Formula & Symmetry & Case & Theory & Remark & log10 of the hydrogen solubility (atoms per host atom) at 100 °C & log10 of the hydrogen solubility (atoms per host atom) at 400 °C & log10 of the hydrogen solubility (atoms per host atom) at 800 °C \\
\hline
TaSi2 & P6222 & interstitial H, under 1 bar of H2, if no compound forms & PBEsol on rescaled r2SCAN geometries & not checked against measurements & -14.6 & -9.7 & -7.5 \\